bare Cu(111), reaction CH3O3S* → CH3O2S* + O* at a full inhibitor layer of methanesulfonic acid (bound by MeSO3H → CH3SO3* + ½ H2; 5.4 per nm²), 1.48 nm² cell by RPBE//r2SCAN+rVV10 (remark: r2SCAN+rVV10 missed its lab check on layers' densities and losses; other bonds change too) => greatest barrier out of a local minimum on the reaction path 1.64 eV